PH3 adsorbed on bare amorphous HfO2 (coverage 0.84 per nm², intact) was studied in r2SCAN+rVV10 (remark: one small patch, and a learned potential made the glass), where its d$_{min}$(P_ads-Hf_surf) equals 2.82 Å and its largest adsorption-induced change in P-H bond length equals -0.015 Å.